Simulation summary

At the r²SCAN level, diffusion of the pair of substitutional W and a vacancy on Al sites along the Σ5 (310)[001] symmetric tilt grain boundary in CsCl-type RhAl (remark: not checked against measurements; not relaxed in its magnetic state) shows a ΔE_seg (reference: same defect in bulk RhAl, negative = segregation favored) of -1.30 eV.